DFT results

## Pm-3m HfIr3(100) on P63/mmc BN(0001)
r²SCAN+rVV10 results
remark: this method failed a lab check: work of separation
work of separation: 0.68 J/m²

## cubic CsHgF3(100)/cubic In2O3(100) stack
r²SCAN+rVV10 results
shortest distance across: 2.02 Å

## C2/m CuAl(001) on Pca21 CoAsS(010)
r²SCAN+rVV10 results
shortest distance across: 2.28 Å
interface dipole: -1.43 eV

## Ti3Re/Al2O3
r²SCAN with HSE06 band edges results
remark: a learned potential made the glass; doubtful
hole barrier: 4.815 eV

## N substituting for As at the Al(001)/GaAs(001) interface, As-terminated, 1.56×10¹⁴ cm⁻²
DFT (r2SCAN) results
remark: an idealized interface; this method failed its lab check on Si and Ge
electron barrier: 0.34 eV
hole barrier: 0.62 eV

## NbYO4/4H-SiC stack
r²SCAN with hybrid band edges results
remark: a learned potential made the glass; this method failed a lab check: barrier for electrons
electron barrier: -0.265 eV

## cubic PtAl(110) contact to orthorhombic TlF3(101)
r²SCAN+rVV10 with HSE06 band edges results
remark: this method failed a lab check: a barrier's change between two metals on one substrate
electron barrier: -0.82 eV
hole barrier: 4.06 eV

## GaSb(110) contacted by Pd
DFT (r2SCAN) results
interface energy: -2.07 J/m²

## CoV on amorphous HfSiO4
DFT (r2SCAN) results
remark: a learned potential made the glass
work function of the parted electrode: 3.877 eV
unrelaxed work of separation: 1.633 J/m²

## Te in place of Si at the interface of TiSi(111) on Si(001), 1.12×10¹⁴ per cm²
DFT (r2SCAN) results
remark: a lone dopant may differ; an idealized interface; this method failed its lab check
segregation energy (from the interior of Si): -1.86 eV
partition energy (inside TiSi less inside Si): 0.37 eV

## LaSe on β-Ga2O3(100)
DFT (r2SCAN) results
interface energy: -2.26 J/m²

## interface between Al3Sc(111) and ZnF2(110)
r²SCAN+rVV10 results
remark: this method failed its lab check
work of separation: 0.98 J/m²
work of adhesion (at most twice the metal's surface energy): 0.98 J/m²
contact angle: 110 degrees

## C2/c CaAl4O7(110) on P21/c ZrO2(110)
r²SCAN+rVV10 results
work of separation: 2.49 J/m²
shortest distance across: 1.72 Å
interface dipole: -0.20 eV

## H as an interstitial at the interface of NiSi2(001) on Si(001), 1.69×10¹⁴ per cm²
DFT (r2SCAN) results
remark: another sort of site lies lower; an idealized interface; this method failed its lab check
energy relative to the main interface site (as an interstitial, in the interior of Si): 1.38 eV
energy relative to the main interface site (as an interstitial, in the interface): 0.00 eV
energy relative to the main interface site (as an interstitial, in the interior of NiSi2): 1.59 eV
energy relative to the main interface site (in place of Si, in the interior of NiSi2): 0.62 eV

## O as an interstitial at the interface of NiSi(010) on Si(001), 1.69×10¹⁴ per cm²
DFT (r2SCAN) results
remark: another sort of site lies lower; an idealized interface; this method failed its lab check
segregation energy (from the interior of Si): -0.45 eV
segregation energy (from the interior of NiSi): -2.88 eV
partition energy (inside NiSi less inside Si): 2.43 eV
shift of the electron barrier (doped less clean): -0.03 eV

## cubic Laves phase ZrW2(100) contact to tetragonal Cu2HgGeS4(001)
r²SCAN+rVV10 with HSE06 band edges results
remark: this method failed a lab check: a barrier's change between two metals on one substrate
electron barrier: 0.58 eV
hole barrier: 0.51 eV